First-principles data

With r²SCAN, we obtain for CaGa<sub>2</sub>Ge<sub>2</sub>O<sub>8</sub> (C2/c, monoclinic) an average volume per atom of 14.3 Å³/atom.

Calculations on rhodium diantimonide(11-1) surface (P2<sub>1</sub>/c, monoclinic) with r²SCAN yield an E<sub>surf</sub> of 1.16 J/m².

With r2SCAN+U, we obtain for Mn<sub>24</sub>Si<sub>8</sub>O<sub>32</sub>BrF<sub>15</sub> (P1, triclinic) a bulk elastic modulus of 111 GPa.

Calculations on MgSi<sub>24</sub>O<sub>48</sub> (P1, triclinic) (non-spin-polarized) with r²SCAN yield a formation energy per atom of -2.94 eV/atom.

Calculations on La16Pd15AuSb32 (I-42m) with r2SCAN+rVV10 yield a G of 30 GPa and an E of 79 GPa.

With r²SCAN, we obtain for Zr<sub>27</sub>Ti<sub>9</sub>BN<sub>36</sub> (Cm, monoclinic) (non-spin-polarized) a calculated density of 6.77 g/cc, an atomization energy per atom of 6.96 eV/atom and a DOS(E<sub>F</sub>) of 0.324 per eV per atom.

With r²SCAN, we obtain for CrNi6Cu (P4/mmm) (remark: the magnetic order is undecided) a magnetization M of 0.00 μ_B/atom.

Calculations on tricalcium tungstate(0001) surface (R3, rhombohedral) with r2SCAN+rVV10 yield an E<sub>surf</sub> of 1.17 J/m².